Task: estimate the SCAN result for ordered PbSe₀.₇₅Te₀.₂₅ (100) (P2₁/m) (film thickness 10.1 Å) (remark: doubtful: it includes the strain energy of another functional's geometry).
Answer: surface energy γ 0.34 J/m²

Q: What does DFT-PBEsol give for the neutral point defect Pt_Mg in Mg₃PtSi₂Y₃ (P6̄2m) (supercell of 27 atoms)?
A: The electronic DOS in a window of about ±0.4 eV centered on the Fermi energy is 0.448 states/eV per atom.

Task: estimate the DFT-PBEsol result for the (001) surface of Pb4SSe2Te (C2/m) (21.3 Å film).
Answer: electron affinity 4.57 eV

Q: What does PET-MAD-S 1.6 (machine-learned potential) give for Hf₂In₄Zr (P4/mbm)?
A: The Debye temperature from elastic constants is 256.1 K.

Q: What does DFT-HSE06 give for AlTaTi (101̄0) (P6₃/mmc) (film thickness 15.8 Å)?
A: The electron work function is 3.95 eV.

Task: estimate the vdW-DF2 result for the neutral point defect Va_Au (site 2 of 2) in AgAu₆Sn (P6̄m2) (pure-element reservoirs, 24-atom supercell) (remark: doubtful: it includes the strain energy of another functional's geometry).
Answer: defect formation energy -0.66 eV

Q: What does DFT-HSE06 give for a (001) thin film of HfO₄Sn (thickness: approx. 10 Å, indexing: ordered cell, substitution: S for outermost O)?
A: The electron affinity is 5.38 eV.

Experiment gives Mn3Si (Fm-3m) an ordered moment of 1.72 μB (D0_3, for Mn, 4.2 K, C site).
Q: What does rev-vdW-DF2 give for Mn3Si (Fm-3m) (remark: doubtful)?
A: The electronic DOS in a window of about ±0.4 eV centered on the Fermi energy is 0.988 states/eV per atom, the spin polarisation in the vicinity of the Fermi level is 63.50 % and the maximum atom-resolved spin moment is 2.169 μB.

Task: estimate the GAM result for the point defect Mn_Cu in CuGaN₂Ti₄ (P6̄m2) (1 in every 4 substituted).
Answer: electronic DOS in a window of about ±0.4 eV centered on the Fermi energy 0.594 states/eV per atom, spin polarisation in the vicinity of the Fermi level -3.83 %, total spin moment ms of the cell 3.28 μB and maximum atom-resolved spin moment 3.903 μB

Task: estimate the DFT-PBEsol result for AlBi₄Cd₄Ga₃Te₄ (R3m).
Answer: atomic volume 32.7 Å³/atom

Q: What does HSE12s+SOC give for a 2D sheet of HfPt₃Se₈ (C2/m) (2 monolayers) (remark: doubtful: this k-mesh is coarse for a metal)?
A: The ionization energy is 5.71 eV.

Task: estimate the DFT-r2SCAN result for CdHf₂MgO₁₀Ti₂ (Cm).
Answer: median energy of optical transitions 7.782 eV and enthalpy of mixing ΔH_mix from the Cmc21 end members MgHfTiO₅ and CdHfTiO₅ 4.331 meV per atom

Q: What does WC give for In₅PS₃Sb₂ (Pmm2) (remark: doubtful: it includes the strain energy of another functional's geometry)?
A: The formation energy per atom is -0.24 eV atom⁻¹.

Task: estimate the PET-MAD-S 1.6 (machine-learned potential) result for the point defect In_Al in cubic Laves phase Al₂La (Fd3̄m) (1 in every 16 substituted).
Answer: substitution energy -0.11 eV

Q: What does DFT-r2SCAN give for Mo₁₃Nb₂Ta (P4/mmm)?
A: The atomic volume is 16.0 Å³/atom.

Task: estimate the DFT-HSE06 result for Al₂Ca₃O₆ (101) (I4/mmm) (film thickness 3.6 Å).
Answer: computed Eg^dir 4.573 eV